compound	system	theory	remark	quadrupole coupling C_Q of ¹¹⁵In [MHz]
a-In–Ga–Zn–O with cation ratio In:Ga:Zn = 1:3:2	In atom (bonded to 6 O; to 5 O without the defect; 2.49 Å from the defect) at interstitial H (charge +1; as a hydroxyl; nearest metals Ga at 2.4 Å, In at 2.5 Å, In at 2.5 Å, Zn at 2.7 Å and Ga at 2.9 Å)	LAK on r2SCAN geometries	such values missed their lab check, which had only other elements; a learned potential made the glass	-192